an isolated pair of neutral Sn and Os atoms, lowest electronic state found by scalar-relativistic r2SCAN => HOMO eigenvalue at an interatomic distance of 0.4 Å -4.92 eV, HOMO eigenvalue at an interatomic distance of 0.45 Å -5.34 eV, HOMO eigenvalue at an interatomic distance of 0.5 Å -3.88 eV, HOMO eigenvalue at an interatomic distance of 0.6 Å -5.98 eV, HOMO eigenvalue at an interatomic distance of 0.7 Å -5.64 eV, HOMO eigenvalue at an interatomic distance of 0.8 Å -5.68 eV
a-InGaO (In:Ga = 2:1), In atom (bonded to 4 O at 2.04 to 2.16 Å), no defects, quench #2 by HSE06 on r2SCAN geometries (remark: such values missed their lab check, which had only other elements; a learned potential made the glass) => ¹¹⁵In C_Q 282 MHz
RuSi (Pm-3m), free-standing 1.02 nm thick (100) film, 7 atomic layers, both faces Si-terminated by PBEsol on rescaled r2SCAN geometries (remark: functionals differ widely on its moments) => density of states at the Fermi level 0.648 states/(eV atom)
amorphous SiO2 after drying, with 1.4 free OH/nm² and exposed, strained Si centers, O atom (bonded to Ru, and to Si of the surface) of intact adsorbed RuO4, 0.69 nm⁻² coverage by PBEsol ΔSCF on r2SCAN+rVV10 geometries (remark: not checked against measurements; one small patch, and a learned potential made the glass; the surface is metastable, as it has a lower form; less sure, as electrons probably drifted into a level that the hole pulls down) => O 1s binding energy shift relative to O bonded to Ru in gas-phase RuO4 -0.88 eV
unsupported ultrathin film of rutile-phase GeO2 (P42/mnm) consisting of 8 cation planes parallel to (100), pristine surface by r2SCAN+rVV10 (remark: this method missed its lab check) => interlayer relaxation between cation layers 1 and 2 relative to the bulk (numbered from the surface, averaged over both faces) -0.1 %, interlayer relaxation between cation layers 2 and 3 relative to the bulk (numbered from the surface, averaged over both faces) 0.2 %, interlayer relaxation between cation layers 3 and 4 relative to the bulk (numbered from the surface, averaged over both faces) 0.0 %, interlayer relaxation between cation layers 4 and 5 relative to the bulk (numbered from the surface, averaged over both faces) -0.1 %
borophosphosilicate glass with three B and two P to 14 Si (modelled as Si28B6P4O75), one He atom, at one cell's lowest site, centred 2.97 Å from the nearest atom of the undisturbed glass, closest contact He to O 2.97 Å by PBE0-D3(BJ) on r2SCAN+rVV10 geometries (remark: not checked against measurements; the glass is a bond-switching model) => solution energy (relative to the free gas, negative if bound) -0.05 eV
Al-Ta co-doped m-HfO2 (P21/c), 12.5 cat% Al and 12.5 cat% Ta, cell and ions relaxed to zero stress, single Hf24Al4Ta4O64 SQS cell by r2SCAN+rVV10 => monoclinic angle β 98.4 degrees, unit-cell volume per cation site 33.26 Å^3
H elimination from adsorbed cyclo[C(CH2CH3)CH2CH2CH2CH2] to adsorbed cyclo[C(CH2CH3)CH2CH2CH2CH] plus adsorbed H on the Si-terminated NiSi2(111) surface by optB88-vdW//rev-vdW-DF2 (remark: the same calculation in rev-vdW-DF2 missed its lab check) => E_a from the adsorbed reactant 1.47 eV